Computed values

gadolinium yttrium chromium oxide GdYCr$_2$O$_8$ in I$\bar{4}$m2, #119
functional: r2SCAN+U shifted to the HSE06 gap
RI (long-wavelength limit): 2.15
electronic part of the relative permittivity (ε$_{el}$): 4.64
real refractive index (589 nm): 2.44
zero-frequency electronic birefringence Δn(0): 0.129
birefringence (λ = 589 nm): 0.048
lowest photon energy with direct absorption coefficient α$_{dir}$ ≥ 1 μm⁻¹: 2.43 eV

La$_3$BCCl$_3$ in P$\bar{1}$, #2
functional: r2SCAN meta-GGA
magnetic moment: 0.0 μB per atom

intermetallic TiMn in Pm$\bar{3}$m, #221
functional: r2SCAN + spin-orbit coupling
orbital moment μ$_L$ of Mn for spins parallel to the c axis: 0.010 μ_B
orbital moment of Mn for a-axis magnetisation: 0.010 μ_B

intermetallic HfV$_2$Fe$_9$ in R$\bar{3}$m, #166
functional: r2SCAN + spin-orbit coupling
orbital moment of Hf for a-axis magnetisation: -0.027 μ_B

barium palladium scandium sulfide BaPdScS$_3$ in Cmcm, #63
functional: r2SCAN meta-GGA
elastic constant C$_{11}$: 104 GPa
elastic constant C$_{13}$: 36.7 GPa

C21H14N2O2 in P-1
functional: r2SCAN+rVV10 shifted to the HSE06 gap
α at 589 nm (direct transitions only): 22 per μm

barium zirconium oxide BaZrO$_3$ in I4/mcm, #140, Zr$_\text{i}$, in the growth limit that most favours this defect
functional: r2SCAN with HSE06 band edges
ΔH$_f$ (E$_F$ = E$_{VBM}$ + E$_g$/2): 0.38 eV

Cu$_2$(PO$_4$)F in C2/c, #15, T/K = 300
functional: r2SCAN meta-GGA
mode-heat-capacity-weighted average anharmonic linewidth as a percentage of frequency: 5.1

rubidium thorium selenide RbTh$_2$Se$_6$ in Immm, #71
functional: r2SCAN+rVV10
visible transmittance T$_{vis}$ at a film thickness of 10 nm: 71 %

Cu$_2$MnGeTe$_2$S$_2$ in C2, #5
functional: r2SCAN meta-GGA
rms displacement of Cu along the a axis at 298 K: 0.128 Å
√⟨u_b²⟩ of Cu at 298 K: 0.130 Å
rms vibrational amplitude of copper in the c direction at 298 K: 0.130 Å
rms displacement of Mn along the a axis at 298 K: 0.130 Å
√⟨u_b²⟩ of Mn at 298 K: 0.118 Å
rms vibrational amplitude of manganese in the c direction at 298 K: 0.113 Å

zirconium gold aluminum silicide Zr$_3$AuAl$_3$Si$_2$ in P$\bar{6}$2m, #189, 197Au Mössbauer resonance
functional: r2SCAN meta-GGA
Au quadrupole splitting: -0.29 mm/s
EFG V$_{zz}$ (Au): -2.74 ×10²¹ V/m²
quadrupole asymmetry parameter for gold: 0.00

epsilon-FeSi in P2$_1$3, #198
functional: r2SCAN + spin-orbit coupling
orbital magnetic moment of iron with spins along [0 1 −0.53]: 0.035 μ_B
orbital moment of Fe for a-axis magnetisation: 0.032 μ_B

C$_{14}$H$_{20}$AuNS in P$\bar{1}$, #2
functional: r2SCAN+rVV10
EFG V$_{zz}$ (N): 0.69 ×10²¹ V/m²
quadrupole asymmetry parameter for nitrogen: 0.19
magnitude of C$_Q$(N): 0.342 MHz
EFG V$_{zz}$ (Au): -76.4 ×10²¹ V/m²
quadrupole asymmetry parameter for gold: 0.15

intermetallic Ba$_2$Pd$_3$AuBi$_4$ in P$\bar{4}$m2, #115, 197Au Mössbauer resonance
functional: r2SCAN+rVV10
Au quadrupole splitting: -0.06 mm/s

Ag$_2$MnTeO$_6$ in R3, #146, T/K = 300
functional: r2SCAN+U
50% thermal conductivity accumulation frequency at 100 nm grain size: 112 cm^-1
90% thermal conductivity accumulation frequency at 100 nm grain size: 323 cm^-1

intermetallic CaPtAuAl$_2$ in P4/nmm, #129
functional: r2SCAN meta-GGA
EFG V$_{zz}$ (Au): 5.59 ×10²¹ V/m²
quadrupole asymmetry parameter for gold: 0.00
magnitude of C$_Q$(Au): 73.9 MHz
maximum gold nuclear quadrupole resonance (NQR) frequency: 37.0 MHz